ordered Mg0.8Cd0.2Te [P3m1] by TPSS (remark: doubtful: it includes the strain energy of another functional's geometry) -> formation energy -0.82 eV per atom
K2WCl4I2 [I4/mmm] by DFT (LDA) -> formation energy -1.34 eV per atom
TlTiSe2 [C2/c] by vdW-DF-C09 (remark: doubtful: it includes the strain energy of another functional's geometry) -> formation energy -0.76 eV per atom
Ti5Co4Ag [P4/mmm] by SevenNet-0 (machine-learned potential) -> formation energy -0.36 eV per atom
Zr5Ni2Pd [P-4m2] by DFT-PBEsol -> formation energy -0.24 eV per atom
Zr4N3 [C2/m] by DFT (LDA) (remark: doubtful: it includes the strain energy of another functional's geometry) -> formation energy -1.93 eV per atom
CaYSe2 [Fd-3m] by PET-OMat-S (machine-learned potential) -> formation energy -1.88 eV per atom
CaMg3La2Pt4 [C222] by DFT-PBEsol -> formation energy -0.80 eV per atom
W3CrB4 [Imm2] by MS-B86bl (remark: doubtful: it includes the strain energy of another functional's geometry) -> formation energy -0.35 eV per atom
RuIr2Si2 [P-3m1] by PET-OMat-S (machine-learned potential) -> formation energy -0.53 eV per atom
Ti4IrNi3 [R-3m] by DFT (LDA) (remark: doubtful: it includes the strain energy of another functional's geometry) -> formation energy -0.51 eV per atom
MnGaB [Cmmm] by optB86b-vdW (remark: doubtful: it includes the strain energy of another functional's geometry) -> formation energy -0.33 eV per atom